{"compound": "FeCo7Cu2Te2", "space_group": "P3m1, trigonal", "method": "DFT (r2SCAN)", "formation energy [eV per atom]": 0.00}